Simulation summary

According to r²SCAN, a Si vacancy with added 3 H near the interface of Si3N4 on Si(001) (1.2 Å into the Si from interface 1) (remark: one site in one model; includes a wider rearrangement of the stack; its rebonding leaves an atom further out short of a bond; a nearby site is lower; a lower state of another sort isn't counted; its depth differs with its charge; not checked against measurements) has a binding energy (positive if bound) relative to 3 separate atoms of interstitial H 8.5 Å into the Si (Fermi level at the VBM of Si) of 4.19 eV.